Simulation summary

FeTiO3 in P1 by r2SCAN+U → ΔE to next VB (same spin) 0.01 eV
K4CaMn3F12 in Im-3m by r2SCAN+U → quadrupole asymmetry parameter for manganese 0.00, absolute value of the nuclear quadrupole coupling constant of manganese 15.0 MHz, highest nuclear quadrupole resonance frequency of manganese 4.49 MHz
Y8CAs3Se3 in R-3m by r2SCAN+rVV10 → Vzz(Se) -2.00 ×10²¹ V/m², quadrupole asymmetry parameter for selenium 0.02
MgFe3Ru3P4 in P-6m2 by r2SCAN → electronic density of states at the Fermi level N(EF) 0.53 per eV per atom